First-principles data

a single Fe adatom at an A step (with a square microfacet) of Ir(111)
functional: DFT (PBEsol)
E_step − E_terrace (adatom at the lower step edge): -1.231 eV

a single Ta adatom at an A step (with a square microfacet) of Ni(111)
functional: RPBE
remark: the adatom is metastable, as it's lower once it enters or rearranges the surface
E_step − E_terrace (adatom at the lower step edge): -1.318 eV